Calculated properties

formula, case, theory, remark, ²H quadrupole coupling constant C_Q [MHz], EFG tensor asymmetry
amorphous InGaZnO4 with a low mass density of 5.24 g cm⁻³, "H atom (neighbours Ga at 1.60 Å (which has 3 O), Zn at 1.90 Å (4 O); nearest O at 2.56 and 2.68 Å) at an O vacancy holding one H (charge +1; as H on metal; the missing O was bonded to 2 In, 1 Ga and 1 Zn; nearest metals Ga at 1.8 Å, Zn at 2.0 Å, In at 2.5 Å, In at 3.1 Å and In at 3.7 Å)", LAK on r2SCAN geometries, "such values missed their lab check, which had only other elements; a learned potential made the glass", 0.085, 0.04